[SCAN] MoVP2 (Imm2): N(E) within ~0.2 eV of E_F = 0.506 states/eV per atom, mean Fermi speed = 3.844 10⁵ m/s
[r²SCAN] CaF2-type AuGa2, constrained to the AuAl2 lattice: N(E) within ~0.2 eV of E_F = 0.277 states/eV per atom, mean Fermi speed = 11.72 10⁵ m/s
[LDA] Ru3Ga (I4/mmm): N(E) within ~0.2 eV of E_F = 1.136 states/eV per atom, mean Fermi speed = 3.609 10⁵ m/s
[GGA-PBEsol] Hf3N5Zr2 (R-3m, No. 166), 4 GPa: N(E) within ~0.2 eV of E_F = 0.317 states/eV per atom
[LDA] HfN5Ti2Zr2 (R-3m, No. 166), -2.4% equibiaxial strain in (0001): N(E) within ~0.2 eV of E_F = 0.371 states/eV per atom
[r²SCAN] C7GeSn2 (Imm2, No. 44): N(E) within ~0.2 eV of E_F = 0.128 states/eV per atom
[GGA-PBE] theta-TaN (P-6m2), +2.4% uniaxial strain along [0001]: N(E) within ~0.2 eV of E_F = 0.034 states/eV per atom, E_strained − E_unstrained = 14.24 meV per atom, uniaxial stress (tension positive) = 17.14 GPa
[GGA-PBE] α-Hf: N(E) within ~0.2 eV of E_F = 0.802 states/eV per atom, mean Fermi speed = 3.898 10⁵ m/s
[AM05] CaGaLi (P-6m2, No. 187): N(E) within ~0.2 eV of E_F = 0.833 states/eV per atom
[r2SCAN+rVV10] Pd4GeSi (P-6m2): N(E) within ~0.2 eV of E_F = 0.456 states/eV per atom
[GGA-PBEsol] Hf4ZrCN4 (R3m), +1.2% uniaxial strain along [1-100]: N(E) within ~0.2 eV of E_F = 0.304 states/eV per atom
[LDA] AsGaPt6 (P4/mmm, No. 123): N(E) within ~0.2 eV of E_F = 0.700 states/eV per atom
[GGA-PBEsol] BaCu2O4Sr (Amm2, No. 38), uniaxial strain ∥ [100]: -0.8%: N(E) within ~0.2 eV of E_F = 0.181 states/eV per atom
[GGA-PBE] HfPtRuSi2 (I-4m2, No. 119): N(E) within ~0.2 eV of E_F = 0.351 states/eV per atom
[r²SCAN] CsCl-type RuZr: N(E) within ~0.2 eV of E_F = 0.260 states/eV per atom
[GGA-PBEsol] TiNbSiGe (Pmm2), +2% biaxial strain in the (001) plane: N(E) within ~0.2 eV of E_F = 0.579 states/eV per atom, E_strained − E_unstrained = 12.35 meV per atom, avg. in-plane stress (+ = tension) = 6.131 GPa
[GFN1-xTB (tight binding)] CGe7 (Amm2, No. 38): N(E) within ~0.2 eV of E_F = 0.147 states/eV per atom
[WC] AsCoPPt (Pmm2, No. 25): N(E) within ~0.2 eV of E_F = 0.626 states/eV per atom
[r²SCAN] S5TaV (Pm, No. 6), 1.5 GPa: N(E) within ~0.2 eV of E_F = 0.362 states/eV per atom
[GGA-PBEsol] CoCu2Pt3 (P3m1, No. 156), -3% equibiaxial strain in (11-20): N(E) within ~0.2 eV of E_F = 0.760 states/eV per atom, spin polarization near the Fermi level = -38.33 %, maximum site-projected spin moment = 1.788 μ_B, avg. in-plane stress (+ = tension) = -12.57 GPa
[r²SCAN] CuGeO4Zn2 (R3m, No. 160): N(E) within ~0.2 eV of E_F = 0.422 states/eV per atom
[PW91] Au2GaAl3 (Pmmm), at 9 GPa: N(E) within ~0.2 eV of E_F = 0.371 states/eV per atom
[GGA-PBEsol] C4Hf5Nb (P-3m1, No. 164) (remark: doubtful: the k-mesh, or the interpolation on it, may be too coarse): N(E) within ~0.2 eV of E_F = 0.325 states/eV per atom
[rSCAN] TaNbCr2Al2C2 (P3m1): N(E) within ~0.2 eV of E_F = 0.474 states/eV per atom
[revPBE] AlNi (P-6m2, No. 187): N(E) within ~0.2 eV of E_F = 0.379 states/eV per atom, mean Fermi speed = 6.190 10⁵ m/s
[rSCAN] NiRuTi2 (P4/mmm, No. 123), 6 GPa: N(E) within ~0.2 eV of E_F = 0.945 states/eV per atom
[GGA-PBEsol] PbRu4Si (P-6m2, No. 187): N(E) within ~0.2 eV of E_F = 1.460 states/eV per atom, spin polarization near the Fermi level = -24.34 %, maximum site-projected spin moment = 0.472 μ_B
[LDA] 1T-PtSe2 (P-3m1, No. 164), +2.4% equibiaxial strain in (0001): N(E) within ~0.2 eV of E_F = 0.242 states/eV per atom, E_strained − E_unstrained = 13.90 meV per atom, avg. in-plane stress (+ = tension) = 4.972 GPa
[GGA-PBE] IrMoO5 (Amm2, No. 38): N(E) within ~0.2 eV of E_F = 0.285 states/eV per atom
[AM05] hexagonal NW (P-6m2, No. 187), +3.6% [1-100] uniaxial strain, lateral dimensions fixed: N(E) within ~0.2 eV of E_F = 0.552 states/eV per atom, mean Fermi speed = 6.623 10⁵ m/s
[r²SCAN] Al5Cu2IrNi2 (Cm, No. 8): N(E) within ~0.2 eV of E_F = 0.344 states/eV per atom
[revPBE] GaAlCO (P3m1): N(E) within ~0.2 eV of E_F = 0.093 states/eV per atom, G_H = 55.83 GPa, E_VRH = 141.9 GPa, second-order elastic constant C11 = 253.8 GPa, second-order elastic constant C12 = 122.1 GPa, second-order elastic constant C13 = 61.61 GPa